| Crystal | System | Functional | Remark | Bond dissociation energy (BDE) at 0 K [eV] |
|---|---|---|---|---|
| gas-phase dissociation iBu → iPr + CH2 | parent molecule: isobutyl radical | CCSD(T)//ωB97X-D3(BJ) | not checked against measurements | 4.09 |
| gas-phase dissociation GaH(OMe)2 → GaH(OMe) + OCH3 | - | B2GP-PLYP-D3(BJ)//ωB97X-D3(BJ) | not checked against measurements | 3.92 |
| splitting of a free RuOBr4 molecule into neutral RuBr4 and O fragments | - | ωB97M-V//ωB97X-D3(BJ) | not checked against measurements; unsure, as CCSD(T) disagrees | 3.01 |
| the gas-phase dissociation SnCl(NH2)3 → SnCl(NH2)2 + NH2 | - | CCSD(T)//ωB97X-D3(BJ) | not checked against measurements | 3.16 |
| dissociation of gaseous IrS into Ir and S atoms | - | ωB97M-V//ωB97X-D3(BJ) | not checked against measurements; includes a large, rough spin-orbit shift | 4.05 |
| GeH(OH)2 → GeH(OH) + OH (gas phase) | - | r2SCAN-D4//ωB97X-D3(BJ) | not checked against measurements | 2.86 |
| gas-phase dissociation NMe2Pr → nPr + NMe2 | parent molecule: N,N-dimethylpropylamine | CCSD(T)//ωB97X-D3(BJ) | not checked against measurements | 3.33 |
| the gas-phase dissociation PtOF → PtF + O | - | ωB97M-V//ωB97X-D3(BJ) | not checked against measurements; a ground state's spin is unsure | 4.10 |
| gas-phase dissociation AlMe2(nPr) → AlMe(nPr) + CH3 | - | r2SCAN-D4//ωB97X-D3(BJ) | not checked against measurements | 3.26 |
| splitting of a free SnFCl2 molecule into neutral SnCl2 and F fragments | - | B2GP-PLYP-D3(BJ)//ωB97X-D3(BJ) | not checked against measurements | 2.77 |
| gas-phase dissociation GeHEt2 → GeHEt + C2H5 | - | r2SCAN-D4//ωB97X-D3(BJ) | not checked against measurements | 1.95 |
| gas-phase dissociation ZrMe(OMe) → Zr(OMe) + CH3 | - | ωB97M-V//ωB97X-D3(BJ) | not checked against measurements; a ground state's spin is unsure | 2.74 |